The (010) surface of Na2TlAs [P21/m] (4.5 Å film) was studied in GGA-PBEsol, where its ionization energy equals 2.84 eV.
a (11-20)-oriented HNSr2 surface [R-3m] (d_slab = 13.2 Å) was studied in r²SCAN+rVV10, where its ionization energy equals 2.54 eV.
a (110)-oriented GeN2Sr surface [I-42d] (d_slab = 4.0 Å) was studied in r²SCAN, where its ionization energy equals 3.84 eV.
Within r²SCAN+rVV10, a free-standing 2D crystal of BiInSb2Te6 [Pm] (2 ML) (remark: doubtful) is found to have an ionization energy of 5.05 eV.
Within DFT-LDA, a (010)-oriented FKSe2Zr surface [P2_1/m] (d_slab = 5.7 Å) is found to have an ionization energy of 4.94 eV.
a (110)-oriented cubic BP surface (d_slab = 19.2 Å) was studied in r²SCAN, where its ionization energy equals 5.67 eV.
Within mTASK, a (100)-oriented Al2BGaN4 surface [I-4] (d_slab = 10.6 Å) (remark: doubtful: a missing or small moment may come from starting with too little spin, or none) is found to have an ionization energy of 5.64 eV.
A free-standing 2D crystal of C2N2H5Cl [Cmc2_1] (3 ML) was studied in vdW-DF-cx (remark: doubtful), where its ionization energy equals 7.40 eV.
a (100)-oriented HfSbTe surface [Immm] (d_slab = 3.8 Å) was studied in HSE, where its ionization energy equals 4.57 eV.
Within r²SCAN+D4, the (001) surface of Rb2SbF5 [Cmcm] (13.6 Å film) is found to have an ionization energy of 6.38 eV.
Within WC, a (100)-oriented AlP3Si surface [Pnma] (d_slab = 11.7 Å) (remark: doubtful: the cells may differ in a second way, such as a distortion that only some of them made, so their differences needn't come from the stated change) is found to have an ionization energy of 5.01 eV.
Within HLE17, a (110)-oriented Cs2H6NaSc surface [Fm-3m] (d_slab = 9.4 Å) is found to have an ionization energy of 6.22 eV.
The (11-20) surface of Tl2MnSnCl6 [R-3] (11.1 Å film) was studied in HSE12 (remark: not the ground state), where its ionization energy equals 6.70 eV.
Within DFT-LDA, a neutral O-site vacancy (2-fold site) in a sheet of CuO4S (supercell size: 24 atoms) (remark: doubtful) is found to have an ionization energy of 7.23 eV.
Within HSE06+D3(BJ), a free-standing 2D crystal of S2Se2SnZr [Pmn2_1] (1 layer thick) is found to have an ionization energy of 6.73 eV.
Within r²SCAN, the (110) surface of Ag2HgGeSe2Te2 [Fmm2] (12.3 Å film) (remark: doubtful: the cells may differ in a second way, such as a distortion that only some of them made, so their differences needn't come from the stated change) is found to have an ionization energy of 5.72 eV.